DFT results

## pristine TiN(100), ordered monolayer of the carboxylic acid C12H25NO2 (R-COOH → RCOO* + ½ H2, R = 11-aminoundecyl)
rev-vdW-DF2 results
remark: not checked against measurements; a small difference, which magnifies errors
incremental reaction energy per added molecule (3.20 → 3.74 nm⁻², negative if exothermic): -3.7 eV
incremental reaction energy per added molecule (3.74 → 4.48 nm⁻², negative if exothermic): -3.3 eV